First-principles data

r²SCAN+rVV10//rev-vdW-DF2 predicts that the dissociation of adsorbed CH3C(O)CC(CH3)O into adsorbed CH3CCC(CH3)O and O on Mo(110) (remark: not checked against measurements) has a ΔrE for separately adsorbed species of -1.89 eV.